A surface Co atom (bonded to H and 9 Co, and to C of the adsorbate; level with the adsorbate-free surface's top heavy atom; one of 2 alike) beside intact adsorbed MgCp2 on clean Co(0001) (at a coverage of 1.19/nm²) was studied in r²SCAN on r²SCAN+rVV10 geometries (remark: partly dissociated, with a bond stretched by over 18%; at best metastable, as a reacted form is lower), where its ground-state Bader charge of Co equals 0.03 e, its QTAIM charge of Co in the presence of the core hole, including the hole's charge equals -0.06 e, its Co local magnetic moment (spin part, ground state) equals 1.77 μB and its site-resolved Co spin moment after core-hole creation equals 0.49 μB.